{"formula": "distorted form of the adsorbate-free c-TaN(100) surface", "case": "Cl atom (in ClSi; bonded to Si, and to Ta of the surface) of reacted SiCl2 (split into ClSi (on N and Ta) and Cl (on Ta)), 0.65 nm⁻² coverage", "xc": "PBEsol ΔSCF on r²SCAN+rVV10 geometries", "remark": "its lab check passed, but had no case like this; the thin slab distorts; the surface is metastable, as it has a lower form; includes a rearrangement of the slab; the slab is probably too thin, so it may be 0.4 eV off; other products may be lower", "core-level Cl 2p3/2 binding energy (from the Fermi level, calibrated to one measured line) [eV]": 199.44}
{"formula": "β-Si3N4(10-10) with 4.5 NH2 and 4.5 NH per nm²", "case": "band of the Hf-N stretch of N bonded to two C and Hf (mixed with the rock of CH3 bonded to N; 2 modes per cell) at the reacting site after the step N-H* + Hf(NMe2)4 → N-Hf(NMe2)3* + HNMe2, 1.3 nm² cell", "xc": "r²SCAN+rVV10", "remark": "not checked against measurements; the product may have lower forms; less sure, as it couples to atoms that were held", "infrared intensity (per cell, field normal to the surface) [km/mol]": 12}
{"formula": "(0001) face of hexagonal-phase La2O3 after hydroxylation, with OH at an areal density of 10.0 nm⁻²", "case": "Cl atom (bonded to 2 La of the surface; accepting 3 H bonds from O) of reacted SiMe3Cl (split into C3H9Si (on O) and Cl (on La)), 0.83 nm⁻² coverage", "xc": "r²SCAN on r²SCAN+rVV10 geometries", "remark": "one of several forms of this termination; the surface is metastable, as it has a lower form; other products may be lower", "Bader charge of Cl (ground state) [e]": -0.81}
{"formula": "excess W atom in non-crystalline HfO2", "case": "mean over the most stable site of each cell", "xc": "r²SCAN+rVV10 on r²SCAN geometries", "remark": "not checked against measurements; a learned potential made the glass", "transition level above valence band (+6/+5) [eV]": 1.82, "transition level above valence band (+5/+4) [eV]": 2.37, "transition level above valence band (+4/+2) [eV]": 2.74, "transition level above valence band (+2/0) [eV]": 3.15}
{"formula": "amorphous Ga-Zn oxide (Ga:Zn = 2:1)", "case": "O atom (neighbours Ga at 1.91 Å (which has 4 O), Zn at 1.96 Å (4 O), Zn at 1.99 Å (4 O), Ga at 2.06 Å (4 O); 2.86 Å from the defect) at interstitial H (charge -1; as H on metal; nearest metals Ga at 1.6 Å, Zn at 2.1 Å, Ga at 2.3 Å, Ga at 2.9 Å and Ga at 3.1 Å)", "xc": "r²SCAN ΔSCF", "remark": "not checked against measurements; a learned potential made the glass; usually not the lowest form at this charge; includes a lasting rearrangement of the glass; without the cell's charged background, about 0.2 eV higher per unit of positive charge", "core-level O 1s binding-energy shift (relative to its element's mean in the defect-free film) [eV]": -0.08}
{"formula": "amorphous In-Zn oxide (In:Zn = 2:1)", "case": "In atom (bonded to 5 O; 3.40 Å from the defect) at an O vacancy holding one H (charge +1; as H on metal; the missing O was bonded to 3 In and 1 Zn; nearest metals In at 2.1 Å, In at 2.2 Å, In at 2.5 Å, Zn at 2.7 Å and In at 3.6 Å)", "xc": "r2SCAN meta-GGA", "remark": "such values missed their lab check, which had only other elements; a learned potential made the glass; includes a lasting rearrangement of the glass", "quadrupole coupling C_Q of ¹¹⁵In [MHz]": 201, "field-gradient asymmetry η": 0.40}
{"formula": "an extra Ti atom in amorphous SiOₓ with x = 1.5", "case": "charge +1, Fermi level at mid-gap, mean over cells' lowest sites", "xc": "r2SCAN meta-GGA", "remark": "not checked against measurements; the glass is a bond-switching model; charge or spin leaves the guest in some cells; the glass settled further in some cells", "solution energy (against bulk Ti) [eV]": 1.69, "solution energy (against a free Ti atom) [eV]": -2.95}
{"formula": "lone Ir adatom at a square-microfaceted A step on Ni(111)", "xc": "r²SCAN+rVV10", "remark": "this method missed its lab check on barriers", "hopping barrier on the upper terrace [eV]": 0.046, "hopping barrier along the step's foot [eV]": 0.695, "barrier for descending the step by a hop, from its upper edge [eV]": 0.883, "Ehrlich-Schwoebel barrier by a hop (descent saddle less terrace saddle) [eV]": 0.698, "barrier for descending the step by exchange, from its upper edge [eV]": 0.010, "Ehrlich-Schwoebel barrier by exchange (descent saddle less terrace saddle) [eV]": -0.176}
{"formula": "bare (001) surface of monoclinic HfO2", "case": "F atom (bonded to C; F-C 1.36 Å; one of 3 alike) of intact adsorbed hexafluoroacetylacetone (enol), 0.95 nm⁻² coverage", "xc": "r²SCAN ΔSCF on r²SCAN+rVV10 geometries", "remark": "its lab check passed, but had no case like this; the surface is metastable, as it has a lower form; at best metastable, as a reacted form is lower; a bond of the surface opens", "core-level F 1s binding energy (from the vacuum level of the adsorbate-free surface, calibrated to one measured line) [eV]": 693.36}
{"formula": "amorphous In2O3 (a-In2O3)", "case": "In atom (bonded to 6 O; 3.95 Å from the defect) at an O vacancy with one H 2.5 Å away (charge -1; as H on metal; the missing O was bonded to 3 In; the metals nearest to the vacant site are In at 1.7 Å, In at 2.0 Å, In at 2.5 Å, In at 3.3 Å and In at 4.0 Å)", "xc": "r2SCAN meta-GGA", "remark": "such values missed their lab check, which had only other elements; a learned potential made the glass; it may ionize in a larger cell; metals trap two of the electrons, and in HSE06 such forms are almost never as stable as charge +1", "quadrupole coupling C_Q of ¹¹⁵In [MHz]": -179, "field-gradient asymmetry η": 0.60}
{"formula": "antiparallel MgBr2 (top)/HfSe2 (bottom) bilayer during a lateral shift from AbC AcB to AbC BaC stacking", "case": "site letters run upward, cations lowercase and anions uppercase, layers constrained to equal in-plane lattice constants", "xc": "rev-vdW-DF2", "remark": "not checked against measurements", "lattice constant [Å]": 3.769, "change in the electrostatic potential step (vacuum above minus below) [mV]": -50.8, "switchable 2D polarization (half the magnitude of the change in the vertical dipole per area) [pC/m]": 0.225}
{"formula": "diamond cubic Si", "sg": "Fd-3m", "case": "Au on Si's site next to B on Si's site, in its lowest form at each charge", "xc": "DD-r²SCAN", "lowest principal value of the elastic dipole (positive if it expands the crystal) (charge +1, Fermi level at the valence band top) [eV]": -12.3, "middle principal value of the elastic dipole (positive if it expands the crystal) (charge +1, Fermi level at the valence band top) [eV]": -12.3, "highest principal value of the elastic dipole (positive if it expands the crystal) (charge +1, Fermi level at the valence band top) [eV]": -2.4}